Simulation summary

Calculations on Ta2CN (space group P3m1) ((0001) in-plane biaxial strain of -2%) with r2SCAN+rVV10 yield an electronic DOS in a window of about ±0.2 eV centered on the Fermi energy of 0.530 states/eV per atom, a Fermi velocity averaged over the Fermi surface of 3.833 10⁵ m/s, an energy difference ΔE with respect to the unstrained lattice of 10.51 meV/atom and an average in-plane stress (tensile positive) of -6.409 GPa. With DFT (LDA), we obtain for Mg2EuAs2 (space group P-3m1) an electronic DOS in a window of about ±0.2 eV centered on the Fermi energy of 0.953 states/eV per atom, a spin polarization around the Fermi energy of 97.79 % and a largest local magnetic moment (spin contribution) of 6.740 Bohr magnetons. With WC, we obtain for Ru3Pt2Ni (space group P4/mmm) (+1.5% biaxial strain in the (100) plane, other dimensions held) an electronic DOS in a window of about ±0.2 eV centered on the Fermi energy of 1.393 states/eV per atom. With DFT-PBEsol, we obtain for HfZr2 (space group P6/mmm) ((0001) in-plane biaxial strain of -1.5%) an electronic DOS in a window of about ±0.2 eV centered on the Fermi energy of 0.721 states/eV per atom, a Fermi velocity averaged over the Fermi surface of 4.144 10⁵ m/s, an energy difference ΔE with respect to the unstrained lattice of 7.518 meV/atom and an average in-plane stress (tensile positive) of -3.826 GPa. Calculations on Nb5Fe (space group P4/mmm) with DFT-r2SCAN yield an electronic DOS in a window of about ±0.2 eV centered on the Fermi energy of 1.014 states/eV per atom, a spin polarization around the Fermi energy of 9.56 % and a largest local magnetic moment (spin contribution) of 2.100 Bohr magnetons. Calculations on TaNbCo3Cu (space group R3m) ((0001) in-plane biaxial strain of +3%) with SG4 yield an electronic DOS in a window of about ±0.2 eV centered on the Fermi energy of 1.135 states/eV per atom, an energy difference ΔE with respect to the unstrained lattice of 28.82 meV/atom and an average in-plane stress (tensile positive) of 11.90 GPa. With DFT-r2SCAN, we obtain for ordered Si0.5Ge0.25Sn0.25 (space group P3m1) an electronic DOS in a window of about ±0.2 eV centered on the Fermi energy of 0.072 states/eV per atom. With rVV10, we obtain for Hf2ZrSe4Te2 (space group P3m1) an electronic DOS in a window of about ±0.2 eV centered on the Fermi energy of 0.222 states/eV per atom. Calculations on BaAgZn2 (space group Fm-3m) with r2SCAN+D3(BJ) yield an electronic DOS in a window of about ±0.2 eV centered on the Fermi energy of 0.835 states/eV per atom and a Fermi velocity averaged over the Fermi surface of 4.433 10⁵ m/s. Calculations on Ta3AsP2 (space group P-6m2) with r2SCAN+SOC yield an electronic DOS in a window of about ±0.2 eV centered on the Fermi energy of 0.136 states/eV per atom. With AM05, we obtain for LaTi2Zn (space group P4/mmm) (at the lattice parameters of LaSc2Zn) (remark: doubtful) an electronic DOS in a window of about ±0.2 eV centered on the Fermi energy of 1.405 states/eV per atom. Calculations on Sr2CaCu (space group P4mm) with PBEsol+D3(BJ) (remark: doubtful) yield an electronic DOS in a window of about ±0.2 eV centered on the Fermi energy of 0.999 states/eV per atom and a Fermi velocity averaged over the Fermi surface of 2.962 10⁵ m/s.